Calculated properties

[HSE06 (relaxed in HSE06)] interstitial H in amorphous InGaZnO4 (remark: a learned potential made the glass; not checked against measurements; in r2SCAN it would probably ionise first at some sites): standard deviation over sites of the lowest single-hop barrier (charge -1, H moves among the metals) = 0.33 eV